DFT results

crystal; case; functional; shortest distance from the molecule's H to an inhibitor's N [Å]; height of the precursor's Ru above the undisturbed layer's top heavy atom [Å]; net Bader charge of the adsorbed molecule [e]
bare Ru(0001); "(1-ethyl-1,4-cyclohexadiene)(ethylbenzene)ruthenium adsorbed on a full inhibitor layer of pyridine (bound by pyridine → pyridine*; 2.5 per nm²), 1.57 nm² cell"; r2SCAN+rVV10; 2.45; 3.8; 0.00